DFT results

* bare ruthenium(0001), reaction Ru(acac)2(CO)2 → Ru(acac)(CO)2* + acac* (Ru(acac)2(CO)2 = bis(acetylacetonato)dicarbonylruthenium) at a full inhibitor layer of butanethiol (bound by BuSH → C4H9S* + ½ H2; 5.7 per nm²), 1.57 nm² cell, gas at 10 Pa: transition-state theory on r2SCAN+rVV10 (remark: not checked against measurements; a structure isn't fully relaxed; a surface atom is drawn up, over an unknown barrier; from a constrained structure, not a true saddle; with estimated vibrations) log₁₀ of the Arrhenius prefactor for the surface reaction starting from the adsorbed state, in s⁻¹, at 250 °C 11.4, log10[k(250 °C)/s⁻¹] for the adsorbed precursor state reacting -61.8
* distorted cubic TaN(100), bare, full inhibitor layer of acetic acid (bound by AcOH → C2H3O2* + ½ H2), 1.54 nm² cell, 5.2 molecules per nm²: r2SCAN+rVV10 (remark: its electronic state is in doubt; r2SCAN+rVV10's magnetism here may be an artefact) mean d_O-Ta at the adsorbate-surface interface 2.13 Å, mean fragment charge (Bader) for the largest adsorbed piece of a molecule -0.71 e, Δμz of the cell relative to the uninhibited surface, with z along the outward normal and positive meaning positive end outward 0.64 e Å
* clean TiN(100), bis(N,N'-diisopropylacetamidinato)manganese adsorbed, 1.78 nm² cell: rev-vdW-DF2//r2SCAN+rVV10 (remark: not checked against measurements) molecular adsorption energy, E(surface + molecule) − E(surface) − E(molecule) -2.12 eV
* amorphous MoO3, OH coverage 4.1 nm⁻² (native MoOx model), reaction Ru(tmm)(CO)3 → Ru(tmm)(CO)2* + CO (Ru(tmm)(CO)3 = tricarbonyl(trimethylenemethane)ruthenium) at a full inhibitor layer of butanethiol (bound by BuSH + OH* → C4H9S* + H2O; 4.1 per nm²), 1.46 nm² cell, gas at 10 Pa: transition-state theory on r2SCAN+rVV10 (remark: not checked against measurements; an unconfirmed saddle; one patch of a glass that a learned potential made; the separated products may be too high; with estimated vibrations) log10 of the net rate per site in s⁻¹ at 150 °C, for this reaction in the absence of competing ones -24.4, log10 of the net rate per site in s⁻¹ at 250 °C, for this reaction in the absence of competing ones -19.7, log10 of the net rate per site in s⁻¹ at 350 °C, for this reaction in the absence of competing ones -16.4